Computed values

At the HISS level, a •N≡Si2Ga center near the Si3N4 interface with polar GaN surfaces (1.3 Å into the amorphous Si3N4 from interface 1, the Ga face, (0001), of GaN against Si3N4, Fermi level at the VBM of GaN, against H2 molecules) (remark: one site in one model; the carrier is trapped on other atoms nearby; not checked against measurements) shows a formation energy from the H-passivated site (charge 0) of 2.31 eV.